Computed values

According to B3LYP-D4/C-PCM, the HF-assisted Si-O hydrolysis step in aqueous etching of SiO$_2$ (modeled by the Si(OH)$_2$F-OSiH$_3$ cluster) (plus 3 explicit H2O, etchant conc. 1 M, proceeding associatively) (remark: this method missed its lab check) has a ΔG at 25 °C from the lower to the upper of the two points defining the ωB97M-V barrier of 70.6 kJ mol⁻¹. According to B3LYP-D4/C-PCM, the aqueous oxidation of the Si-Si bond of Si(OH)-Si across the dimer of a nine-atom cage cut from Si(100) and capped with H (a cluster model of silicon) by peracetic acid (with 3 extra water molecules treated explicitly, 1 mol L⁻¹ etchant, oxidation via a multistep mechanism) (remark: this method missed its lab check) has a ΔG at 25 °C from the lower to the upper of the two points defining the ωB97M-V barrier of 72.9 kJ mol⁻¹. At the B3LYP-D4/C-PCM level, the cleavage of the Ge–H bond in the SiGe cluster model Ge(SiH$_3$)(OH)$_2$-H by aqueous F⁻ (plus 3 explicit H2O, etchant conc. 1 M, proceeding associatively) (remark: this method missed its lab check; ωB97M-V's barriers for Ge and SiGe are far above those from measured etch rates) shows a ΔG at 25 °C from the lower to the upper of the two points defining the ωB97M-V barrier of 143.2 kJ mol⁻¹. At the B3LYP-D4/C-PCM level, Si-O bond breaking by NH$_2$O⁻(aq) in SiO$_2$ modeled as a Si(OSiH$_3$)$_2$(OH)-OSiH$_3$ cluster (plus 3 explicit H2O, etchant conc. 1 M, proceeding associatively) (remark: this method missed its lab check; B3LYP-D4 and ωB97M-V disagree, so the saddle may be misplaced; a lower path may exist) shows a ΔG at 25 °C from the lower to the upper of the two points defining the ωB97M-V barrier of 98.1 kJ mol⁻¹. At the B3LYP-D4/C-PCM level, the wet chemical oxidation of the Si-Si bond of SiH(SiH$_3$)$_2$-SiH$_3$ (Si cluster model) with aqueous HOCl (3 extra explicit waters, c(etchant) = 1 mol/L, oxidation in one step) (remark: this method missed its lab check) shows a ΔG at 25 °C from the lower to the upper of the two points defining the ωB97M-V barrier of 97.2 kJ mol⁻¹. At the B3LYP-D4/C-PCM level, the aqueous oxidation of the Si-H bond of Si(AsH2)(SiH3)(OH)-H (a cluster model of silicon with arsenic) by peracetic acid (3 extra explicit waters, c(etchant) = 1 mol/L, oxidation in one step) (remark: this method missed its lab check) shows a ΔG at 25 °C from the lower to the upper of the two points defining the ωB97M-V barrier of 94.2 kJ mol⁻¹. According to B3LYP-D4/C-PCM, Si-H bond oxidation by HOCl in aqueous solution (Si cluster model SiH(SiH$_3$)$_2$-H) (3 extra explicit waters, c(etchant) = 1 mol/L, oxidation in one step) (remark: this method missed its lab check; B3LYP-D4 and ωB97M-V disagree, so the saddle may be misplaced) has a ΔG at 25 °C from the lower to the upper of the two points defining the ωB97M-V barrier of 101.3 kJ mol⁻¹. According to B3LYP-D4/C-PCM, the cleavage of the Si–N bond of the silicon nitride cluster model Si(NHSiH$_3$)$_2$(OH)-NHSiH$_3$ by H$_2$SO$_4$ in aqueous solution (3 additional explicit water molecules, 1 M preassociated etchant, associative pathway) (remark: this method missed its lab check; ωB97M-V's Si-N barriers are far below those from measured etch rates) has a ΔG at 25 °C from the lower to the upper of the two points defining the ωB97M-V barrier of 20.7 kJ mol⁻¹. According to B3LYP-D4/C-PCM, Al-N bond breaking by HF$_2$⁻(aq) in AlN modeled as an Al(OH)$_2$(H$_2$O)-NHAl(OH)$_2$(H$_2$O) cluster (explicit solvation by 3 further H2O, 1 mol dm⁻³ etchant, mechanism in which the metal first coordinates the new ligand) (remark: this method missed its lab check; the metal has fewer neighbors than in many solids, so may react far more easily than its film; the metal may hold too few waters; ωB97M-V's barriers on metals are below measured ones; forms with a further bridge, which can be much lower, were left out) has a ΔG at 25 °C from the lower to the upper of the two points defining the ωB97M-V barrier of 41.9 kJ mol⁻¹. According to B3LYP-D4/C-PCM, the aqueous cleavage of the P-O bond of PO(OH)2-OPO(OH)2 (a cluster model of phosphosilicate glass) by F⁻ (plus 3 explicit H2O, etchant conc. 1 M, proceeding associatively) (remark: this method missed its lab check) has a ΔG at 25 °C from the lower to the upper of the two points defining the ωB97M-V barrier of 101.6 kJ mol⁻¹. At the B3LYP-D4/C-PCM level, the aqueous cleavage of the Si-N bond of Si(NH2)2F-NHSiH3 (a cluster model of silicon nitride) by HF2⁻ (4 further explicit waters, etchant at 1 mol/L, associative path) (remark: this method missed its lab check; probably overstates the barrier, as another protonated group would leave first; another path, with a much lower barrier, may be taken instead; ωB97M-V's Si-N barriers are far below those from measured etch rates) shows a ΔG at 25 °C from the lower to the upper of the two points defining the ωB97M-V barrier of 60.1 kJ mol⁻¹. At the B3LYP-D4/C-PCM level, the aqueous cleavage of the Si-F bond of Si(OH)3-F by NH3 (3 further explicit waters, etchant at 1 mol/L, associative path) (remark: this method missed its lab check) shows a ΔG at 25 °C from the lower to the upper of the two points defining the ωB97M-V barrier of 58.3 kJ mol⁻¹.